Crystal  Space group  System  expt.  Theory  Calculated widest gap near the Fermi level [eV]  Calculated gap between filled and empty levels [eV]
TlCuPSe3  P2_1/c  In atom occupying a Tl lattice site (InTl), 1 in 8  -  r2SCAN+rVV10  1.836  1.836
Y3Sc2In2N7  Imm2  neutral O interstitial defect (O_i), 28-atom cell  -  RS-DDH  2.131  2.131
ScAgCr2O8  I-4m2  -  -  RS-DDH  1.990  1.990
CaY2ZrO6  R3  La substituting for Y (site 2 of 2), 1 in 8  -  RS-DDH  6.942  6.942
In2Si2O7  C2/m  W substituting for Si, 1 in 6  -  mTASK  3.741  0.407
MgCd2Zn5O8  Pm  neutral O vacancy (VO) (site 2 of 8), 32-atom cell  -  HSE  0.808  0.808
LiZn2GaSe4  I-42m  neutral Ga antisite on the Li site (GaLi), 40-atom cell  -  r2SCANh  1.563  1.167
Ga6P4SbAs  C222  neutral As antisite on the Ga site (AsGa) (next to 4 P), 48-atom cell  -  r²SCAN  0.541  0.541
disodium calcium diphosphate  P-1  Sb atom occupying a P lattice site (SbP) (site 2 of 2), 1 in 8  -  RS-DDH  7.910  7.910
hexagonal digallium trisulfide  P6_1  Se atom occupying a Ga lattice site (SeGa) (site 1 of 2), 1 in 12  undoped Ga2S3 (α): optical gap 3.42 eV (77 K)  MGGAC  1.478  0.377
CdGaSbSe  R3m  -  -  HSE  0.929  0.929
Tl2CrFeF6  I4/mmm  -  -  GGA-PBEsol  0.281  0.281